{"compound": "bare Si(100), with buckled dimers (p(2×2))", "system": "surface Si atom (bonded to 3 Si, and to Co of the adsorbate; 0.3 Å below the adsorbate-free surface's top heavy atom) beside intact adsorbed Co(CO)3(NO), coverage 0.85 per nm²", "method": "HSE06 ΔSCF on r2SCAN+rVV10 geometries", "remark": "its lab check passed, but had no case like this", "Si 2p3/2 XPS peak position on a binding-energy scale zeroed at the adsorbate-free surface's vacuum level and calibrated with one measured line [eV]": 104.06, "Si 2p3/2 CLS relative to the substrate component [eV]": -0.24}